DFT results

* LaPtBi (space group P63mc): GGA-PBEsol D(E) averaged from about 0.2 eV below to about 0.2 eV above E_F 0.178 states/eV per atom, Voigt–Reuss–Hill shear modulus 32.23 GPa, Hill Young's modulus E_H 85.68 GPa, elastic stiffness constant C11 143.4 GPa, elastic stiffness constant C12 89.05 GPa, elastic stiffness constant C13 65.74 GPa
* Ni2Sn3, (0001) film, ca. 12 Å thick, outermost tin exchanged for germanium: MGGAC theoretical bandgap 0.00 eV